First-principles data

crystal & space group & system & method & remark & result \\
\hline
MnNi4Si4Ge2 & C2 & - & MACE-MPA-0 (machine-learned potential) & - & mean atomic volume 14.1 Å³/atom \\
Ag1 In3 (11$\bar{2}$0) & P$\bar{6}$m2, hexagonal & 4.8 Å film & AM05 & - & workfunction 3.94 eV \\
Pt3 Rh2 & I4/mmm, tetragonal & - & PET-MAD-S 1.6 (machine-learned potential) & - & compression modulus 231 GPa \\
Sc8SiAs3Te4 & R-3m & I substituting for Te (site 1 of 2), 1 in 8 & GGA-PBEsol & - & electronic DOS in a window of about ±0.4 eV centered on the Fermi energy 0.423 states/eV per atom \\
Al2 Ru3 Ti1 (101) & P4/mmm, tetragonal & 11.4 Å film & GAM & - & calculated energy band gap 0.00 eV \\
O1 S2 Yb2 (010) & P2$_1$/c, monoclinic & 13.4 Å film & HSE & 4f levels left out & CBM depth below vacuum 2.97 eV \\
ordered Ru$_2$Si$_{0.75}$Ge$_{2.25}$ & P1, triclinic & - & TPSSh & doubtful: the cells may differ in a second way, such as a distortion that only some of them made, so their differences needn't come from the stated change & calculated energy band gap 0.81 eV \\
BeTe & F-43m & Fe substituting for Be, 1 in 16 & HSE & - & calculated ε(lowest unoccupied) − ε(highest occupied) 1.205 eV; total magnetization of the cell 4 μ_B; highest spin moment of any atom 3.496 μ_B \\
Mo2 Re1 S8 W1 & Cm, monoclinic & - & r²SCAN+D3(BJ) & - & mean atomic volume 17.9 Å³/atom \\
Ni3Al & Pmmn & (001) surface, 8.6 Å film & r²SCAN & - & electronic DOS in a window of about ±0.2 eV centered on the Fermi energy 1.216 states/eV per atom \\
Hf1 S2 Sn1 Te2 & P3m1, trigonal & Bi substituting for Te (BiTe) (site 4 of 4), 1 in 12 & SCAN+rVV10 & doubtful: it includes the strain energy of another functional's geometry & substitution energy 1.54 eV \\
Mg2GeSi2O8 & C2/m & - & DSH & - & calculated widest gap in the density of states around E$_F$ 7.274 eV; calculated ε(lowest unoccupied) − ε(highest occupied) 7.274 eV \\